{"formula": "a free-standing (110) film of 8 cation layers cut from tetragonal (P42/nmc) HfO2", "case": "indexed on a 3.6 × 3.6 × 5.2 Å cell, bare", "xc": "r²SCAN+rVV10", "remark": "not checked against measurements; it may have no barrier to the lower form; only metastable", "mean cation Bader charge QB in cation layer 7 from the higher-vacuum-level side [e]": 2.66, "mean cation Bader charge QB in cation layer 8 from the higher-vacuum-level side [e]": 2.59}